Simulation summary

(100) Ti2AuAl surface (I4/mmm) by r2SCAN -> surface formation energy 1.78 J/m^2
Ti3SnO (Cmcm) by LDA -> formation energy from the elements -1.45 eV/atom
Ti5VIr6 (Immm) by r2SCAN -> largest atomic magnetic moment 1.50 μB, spontaneous magnetization 0.00 T, magnitude of the spin polarisation P at the Fermi energy 0.00 %, ferromagnetic stabilization energy relative to the lowest competing magnetic order -28 meV per magnetic atom
Ga2SbP (I-42d) by r²SCAN with spin-orbit coupling -> valley splitting energy at the top of the valence band with the r2SCAN meta-GGA 0.000 meV